Si incorporated on the Sb sublattice (SiSb) in tellurantimony (antimony(III) telluride) was studied in DD-RSH-CAM, where its distance between Si and its nearest neighbor Te in the -1 charge state equals 2.77 angstrom and its displacement of Si from the lattice site in charge state -1 equals 0.03 angstrom.